Within r2SCAN meta-GGA, KTlSiF$_6$ (P312, No. 149) is found to have a shortest Si–F distance of 1.70 Å, a shortest K–F distance of 2.58 Å and a shortest Tl–F distance of 2.84 Å. SrCu$_2$Au$_4$ (I4/mmm, No. 139) was studied in r2SCAN meta-GGA, where its real relative permittivity (n² − k²) at 633 nm equals -12 and its imaginary part of the dielectric constant at a wavelength of 633 nm equals 13. Recoil-free γ-ray resonance absorption by tin-119 in Sc$_6$Sn$_2$Ge (P$\bar{6}$2m, No. 189) was studied in r2SCAN meta-GGA, where its Sn isomer shift relative to CaSnO$_3$ or SnO$_2$ equals 1.75 mm/s, its quadrupolar splitting for Sn equals -0.57 mm/s, its V$_{zz}$(Sn) equals 6.91 ×10²¹ V/m² and its tin electric field gradient (EFG) asymmetry parameter equals 0.00. Mg$_5$Pt (Cmcm, No. 63) was studied in r2SCAN meta-GGA, where its N(E$_F$) equals 0.38 per eV per atom.